compound & space group & theory & RMS atomic displacement (O, a axis, 298 K) [Å] & root-mean-square displacement of oxygen atoms along b at 298 K [Å] & √⟨u_c²⟩ of O at 298 K [Å] \\
\hline
NaGaO₂ & Pna2₁ & r²SCAN & 0.102 & 0.089 & 0.102 \\